Formula & Symmetry & Theory & Result \\
\hline
ordered HgS$_{0.2}$Te$_{0.8}$ & R3m & DFT-LDA & volume per atom 32 Å³/atom \\
ordered Cd$_{0.5}$Hg$_{0.5}$Se & P$\bar{4}$m2 & GGA-PBE & E$_f$ -0.4 eV/atom \\
PbSc$_2$ZrO$_6$ & R32 & DFT-LDA & m$_h$* (harmonic average over directions) 2.860 m_0 \\
TiSiO$_4$ & P2 & HSEsol & calculated min. direct gap 5.491 eV \\